Simulation summary

LC-ωPBE run on Si₂Ge≡Ge• centre near the SiO2/relaxed Si0.25Ge0.75(001) interface, 1.4 Å into the Si0.25Ge0.75 from interface 1, total charge 0, reaction: Ge• + HCl → Ge-Cl + H (remark: one path at one site in one model; the released atom ends up bonded, not free; not checked against measurements) finished: forward barrier height = 1.29 eV, reverse barrier = 1.37 eV, ΔE = E_final − E_initial = -0.08 eV
LC-ωPBE run on a Si dangling bond (backed by three C) near the interface of SiO2 on the polar faces of 4H-SiC (model 3), 0.6 Å into the 4H-SiC from interface 1, the Si face, (0001), of 4H-SiC against SiO2, total charge 0, reaction: Si• + H2O → Si-OH + H (remark: one path at one site in one model; the released atom ends up bonded, not free; the top is that of the reactants' approach, before the bond breaks; not checked against measurements) finished: forward barrier height = 0.31 eV, reverse barrier = 3.00 eV
HISS run on an O vacancy near the interface of Al-doped HfO2/SiO2 on Si(001), 2.3 Å into the amorphous SiO2 from interface 2, the first interface of SiO2 with HfO2, total charge 0, reaction: Si-Si + H2 → Si-H + H-Si (remark: one path at one site in one model; an end point may not be fully relaxed; the path dips below its start; not checked against measurements) finished: forward barrier height = 1.97 eV, ΔE = E_final − E_initial = -1.10 eV
r2SCAN+rVV10 run on a Ge dangling bond (backed by three Ge) near the interface of GeO2 on Ge(001), 1.5 Å into the Ge from interface 2, total charge 0, reaction: Ge-H + HF → Ge-F + H2 (remark: one path at one site in one model; the reactants have a lower arrangement; not checked against measurements) finished: forward barrier height = 1.69 eV, ΔE = E_final − E_initial = 0.07 eV
HSE06 hybrid DFT run on near-interface oxygen vacancy in a-La2O3/a-HfO2, 5.4 Å into the amorphous HfO2 from interface 1, total charge +1, reaction: H in the O vacancy → the vacancy + H on a nearby anion (remark: one path at one site in one model; a higher saddle may be missing; not checked against measurements) finished: forward barrier height = 3.36 eV, reverse barrier = 0.70 eV
RPBE run on non-defective Ga-O bond near the HfO2-on-GaN(0001) interface, 0.0 Å into the GaN from interface 1, the Ga face, (0001), of GaN against HfO2, total charge 0, reaction: among the atoms of Ga-O + H2, a step that breaks O-Hf, O-Hf, Hf-O, Hf-O, Hf-H, Hf-O, O-Hf and H-H and forms O-H, O-Hf, Hf-O, O-Hf, Hf-O, Hf-O, Hf-H and Hf-O (remark: one path at one site in one model; a more direct path may be much lower; may include a change elsewhere in the stack; the top is that of the reactants' approach, before the bond breaks; not checked against measurements) finished: forward barrier height = 0.07 eV, reverse barrier = 0.09 eV
r2SCAN+rVV10 run on As dangling bond (backed by one Al, one Ga and one In) near the interface of Al2O3 on As-terminated In0.5Ga0.5As(001), 1.0 Å into the In0.5Ga0.5As from interface 2, the lower As-terminated (001) face of In0.5Ga0.5As against Al2O3, total charge 0, reaction: As-H + HCl → As-Cl + H2 (remark: one path at one site in one model; an end point may not be fully relaxed; the climb out of an intermediate well exceeds this barrier; more than one step, with one saddle converged; not checked against measurements) finished: forward barrier height = 0.10 eV
r2SCAN meta-GGA run on Si dangling bond back-bonded to three Si atoms near the HfO2/Si(001) interface, 0.7 Å into the Si from interface 2, the lower (001) face of Si against HfO2, total charge 0, reaction: Si-H → bare Si + H on a nearby anion (remark: one path at one site in one model; the same calculation in HSE06 missed its lab check) finished: forward barrier height = 1.20 eV, reverse barrier = 0.84 eV, ΔE = E_final − E_initial = 0.35 eV